First-principles data

When an Si₂=O• centre in place of the Si₂=N• dangling bond near the interface of Si₃N₄ on the polar faces of GaN (Si₃N₄/GaN interface #2 (N-polar, (0001̄)), 2.5 Å on the amorphous Si₃N₄ side) is calculated with TASK (remark: one site in one model; one charge is only metastable; the glass itself may hold the carrier; its depth differs with its charge; the same calculation in HSE06 missed its lab check), the transition level above valence band of GaN (+1/0) is 0.36 eV.